{"compound": "protolytic elimination of HCl from SiHCl₃ + CH₃SH to form SiHCl₂SCH₃ in the gas phase", "method": "transition-state theory with Eckart tunneling on ωB97M-V//ωB97X-D3(BJ)", "remark": "this method missed its lab check on rates", "log10 of the rate constant in cm³ molecule⁻¹ s⁻¹ (100 °C, high-pressure limit)": -30.8, "log10 of the rate constant in cm³ molecule⁻¹ s⁻¹ (200 °C, high-pressure limit)": -27.3, "log10 of the rate constant in cm³ molecule⁻¹ s⁻¹ (300 °C, high-pressure limit)": -25.0, "log10 of the rate constant in cm³ molecule⁻¹ s⁻¹ (400 °C, high-pressure limit)": -23.3}